Compound; Space group; System; Functional; Remark; Surface energy [J/m²]
ZrPdIn2; Cmcm; (001) surface, 10.4 Å film; DFT (LDA); doubtful: it includes the strain energy of another functional's geometry; 1.75